First-principles data

compound  space group  case  method  remark  result
Pb2HfZrO6  I4mm, tetragonal  -1% (110) biaxial strain  DFT-r2SCAN  -  strain energy per atom 2.904 meV per atom; average in-plane normal stress (+ tensile, − compressive) -3.060 GPa
ordered W0.5Mo0.5S2  -  two-dimensional (2D) nanosheet, ε_biax = -0.75% in plane  Stillinger-Weber (force field)  -  strain energy per atom 1.462 meV per atom; mean in-plane 2D stress (positive = tensile) -1.131 N/m
Ta2W2Se5Te3  P3m1  +4.5% biaxial strain in the (0001) plane, other dimensions held  rev-vdW-DF2  -  strain energy per atom 49.47 meV per atom; average in-plane normal stress (+ tensile, − compressive) 7.080 GPa
CdHgSTe  P3m1, trigonal  +0.8% (0001) biaxial strain  DFT-PBEsol  -  strain energy per atom 0.779 meV per atom; average in-plane normal stress (+ tensile, − compressive) 0.602 GPa
InAlAsSb  P3m1, trigonal  uniaxially strained by +1% along [11-20]  DFT (LDA)  -  strain energy per atom 0.548 meV per atom; tension-positive uniaxial stress 0.682 GPa
A-type scandia  -  uniaxially strained by +3.6% along [11-20]  DFT-PBEsol  -  strain energy per atom 1.355 meV per atom; tension-positive uniaxial stress 1.606 GPa
tantalum nitride (TaN)  I41md, tetragonal  -1% (110) biaxial strain  PET-OMat-S (machine-learned potential)  -  strain energy per atom 4.870 meV per atom; average in-plane normal stress (+ tensile, − compressive) -7.091 GPa
BaSrZr2O6  Pmm2  -1.5% uniaxial strain along [010]  rigid-ion Morse (force field)  doubtful  strain energy per atom 3.959 meV per atom; tension-positive uniaxial stress -5.964 GPa
HfTiSn2S8  C2/m  +4.5% shear strain between [100] and [010]  MACE-MPA-0+D3(BJ) (machine-learned potential)  -  strain energy per atom 4.084 meV per atom; shear stress component 1.315 GPa
gamma-yttrium pyrosilicate  P21/c, monoclinic  -0.75% (001) biaxial strain  PET-OMat-S (machine-learned potential)  -  strain energy per atom 1.026 meV per atom; average in-plane normal stress (+ tensile, − compressive) -1.639 GPa
Hf3S4Se2  P-3m1, trigonal  under +2.25% shear between [0001] and [1-100]  PBE+D3(BJ)  -  strain energy per atom 0.491 meV per atom; shear stress component 0.320 GPa
ordered GeS0.5Se0.5  -  two-dimensional (2D) nanosheet, ε_biax = +2% in plane  PET-OMat-S (machine-learned potential)  doubtful: it relaxed to a cell whose proportions differ from the given one's by over 8%  strain energy per atom 4.452 meV per atom; mean in-plane 2D stress (positive = tensile) 0.790 N/m
CoNiIn2  P4/mmm, tetragonal  +2% (100) biaxial strain  PET-OMat-S (machine-learned potential)  -  strain energy per atom 3.613 meV per atom; average in-plane normal stress (+ tensile, − compressive) 1.940 GPa
ordered Ta0.5Nb0.5Ru  P4mm, tetragonal  +1.5% (110) biaxial strain  DFT-PBEsol  doubtful  strain energy per atom 6.873 meV per atom
Ga3PAs2  Cc, monoclinic  +2.25% (010) biaxial strain  PET-OMat-S+D3(BJ) (machine-learned potential)  -  strain energy per atom 10.39 meV per atom; average in-plane normal stress (+ tensile, − compressive) 3.270 GPa
B2NP  R3m, rhombohedral  +0.8% (11-20) biaxial strain  DFT (LDA)  -  strain energy per atom 1.997 meV per atom; average in-plane normal stress (+ tensile, − compressive) 4.614 GPa
Li2TaNbO6  R-3  +3.38% shear strain between [11-20] and [1-100]  MACE-MPA-0 (machine-learned potential)  -  strain energy per atom 4.130 meV per atom; shear stress component 3.554 GPa
tantalum iridium telluride (TaIrTe4)  -  two-dimensional (2D) nanosheet, ε_biax = +0.5% in plane  DFT-r2SCAN  -  strain energy per atom 0.554 meV per atom; mean in-plane 2D stress (positive = tensile) 0.479 N/m
ordered PbS0.25Se0.75  R-3m, rhombohedral  +2% strain along [11-20], no Poisson relaxation  DFT-PBEsol  -  strain energy per atom 3.007 meV per atom; tension-positive uniaxial stress 1.772 GPa
zirconium molybdate (ZrMo2O8)  -  two-dimensional (2D) nanosheet, ε_biax = +0.5% in plane  DFT-PBE  -  strain energy per atom 0.174 meV per atom; mean in-plane 2D stress (positive = tensile) 0.407 N/m
Zr2Ti2Si3Ge  Pm, monoclinic  biaxially strained by +2.4% in the (100) plane, cell otherwise fixed  PET-OMat-S (machine-learned potential)  -  strain energy per atom 17.84 meV per atom; average in-plane normal stress (+ tensile, − compressive) 6.762 GPa
CsSnBrI2 perovskite  P4/mmm, tetragonal  -1.5% (001) biaxial strain  DFT-r2SCAN  doubtful  strain energy per atom 3.317 meV per atom
TaNbAsP  Imm2, orthorhombic  +0.5% (100) biaxial strain  SevenNet-0 (machine-learned potential)  -  strain energy per atom 0.737 meV per atom; average in-plane normal stress (+ tensile, − compressive) 1.395 GPa
TiNiSi2  Pmn21, orthorhombic  -0.8% (001) biaxial strain  CHGNet 0.3.0 (machine-learned potential)  doubtful: it relaxed to a cell whose proportions differ from the given one's by over 8%  strain energy per atom 0.964 meV per atom; average in-plane normal stress (+ tensile, − compressive) -1.258 GPa
Mg5In2  C2/m, monoclinic  biaxially strained by +3% in the (100) plane, cell otherwise fixed  DFT-PBEsol  doubtful  strain energy per atom 11.86 meV per atom
GaAlO3  Cm, monoclinic  -0.5% (001) biaxial strain  SevenNet-l3i5 (machine-learned potential)  -  strain energy per atom 0.557 meV per atom; average in-plane normal stress (+ tensile, − compressive) -1.734 GPa
In6PAs5  P3m1, trigonal  +2.4% (0001) biaxial strain  DFT-PBEsol  -  strain energy per atom 10.70 meV per atom; average in-plane normal stress (+ tensile, − compressive) 2.557 GPa
ordered Cd0.5Zn0.5Te  P3m1, trigonal  +3% (0001) biaxial strain  DFT (LDA)  -  strain energy per atom 14.63 meV per atom; average in-plane normal stress (+ tensile, − compressive) 2.468 GPa
ordered In0.6Ga0.4Sb  R3m, rhombohedral  -0.75% (0001) biaxial strain  MACE-MPA-0 (machine-learned potential)  -  strain energy per atom 1.093 meV per atom; average in-plane normal stress (+ tensile, − compressive) -0.701 GPa
PdCrO2  C2/m, monoclinic  +1.5% (001) biaxial strain  PET-OMat-S (machine-learned potential)  -  strain energy per atom 4.138 meV per atom; average in-plane normal stress (+ tensile, − compressive) 3.694 GPa
ZnSnCTe  I212121, orthorhombic  +2% (001) biaxial strain  DFT-PBE  -  strain energy per atom 6.338 meV per atom; average in-plane normal stress (+ tensile, − compressive) 2.245 GPa
Cs2BaSnI6  P4/m, tetragonal  biaxially strained by +1% in the (001) plane, cell otherwise fixed  DFT-PBEsol  -  strain energy per atom 0.967 meV per atom; average in-plane normal stress (+ tensile, − compressive) 0.315 GPa